Q: What does rev-vdW-DF2//r2SCAN+rVV10 give for the reaction SiH4(g) → SiH3* + H* (dissociative adsorption) at the two atoms of the upper terrace's last dimer (bare Si and bare Si) on clean Si(001)-2×1 with rebonded SB steps (4.73 nm² cell) (remark: not checked against measurements; the steps were kept buckled, though a level form with spins is lower in some methods)?
A: The adsorption energy before reaction (negative if bound) is -0.41 eV and the energy of reaction, from isolated reactants to product is -1.93 eV.